DFT results

- triclinic VSc2CaO6 (space group P1, triclinic): r2SCAN+U calculated non-polar reference's band gap 1.11 eV
- CaNiO3 (space group P63mc): r2SCAN+U calculated non-polar reference's band gap 1.61 eV